According to LDA (VWN), triclinic CuSc3O6 (#2) has a calculated band gap E_g of 0.77 eV. At the HSE06 level, Tl2SnZn2Te4 (C2/m) shows a calculated band gap E_g of 0.86 eV. At the WC level, monoclinic AlZnCu4 (#12) shows a calculated band gap E_g of 0.00 eV. At the HSE06 level, rhombohedral PtCrS2 (#166) (remark: doubtful: it relaxed to a cell whose proportions differ from the given one's by over 8%) shows a calculated band gap E_g of 0.00 eV.